| Compound | System | Theory | Remark | Result |
|---|---|---|---|---|
| clean Si(001)-2×1 with rebonded SB steps | reaction C2H2(g) → C2H2* (addition to dangling bonds; one C atom bonds to each site) at two neighbouring rebonded atoms at a step's foot (bare Si and bare Si), 4.73 nm² cell | HSE06-D3(BJ)//r2SCAN+rVV10 | r2SCAN+rVV10 missed its lab check on barriers; a barrierless path may exist; a higher saddle may lie on the way; a lower path may exist; a structure isn't fully relaxed; the saddle may be that of another motion; the steps were kept buckled, though a level form with spins is lower in some methods; the surface has already gained unpaired spins | transition-state energy relative to the adsorbed state 2.31 eV |
| uncovered W(110) surface | reaction AlHMe2 → AlMe2* + H* (dissociative adsorption), in-plane supercell area 1.13 nm² | rev-vdW-DF2//r2SCAN+rVV10 | r2SCAN+rVV10 missed its lab check on barriers; a barrierless path may exist; a lower path may exist | transition-state energy relative to the adsorbed state 0.12 eV; saddle-point energy relative to the separated reactants -2.58 eV; barrier for the reverse reaction 0.16 eV |